- Sc₄N₃ [#139]: DFT-PBEsol bulk resistivity at room temperature 24.1 μΩ·cm
- SrLaAg₂P₂ [#164]: DFT-PBEsol bulk resistivity at room temperature 58.2 μΩ·cm
- TiNi₂Si [#194]: DFT-r2SCAN bulk resistivity at room temperature 38.7 μΩ·cm
- Hf3ZrMo2N6 [P-6m2]: DFT-PBEsol (remark: doubtful) bulk resistivity at room temperature 153.2 μΩ·cm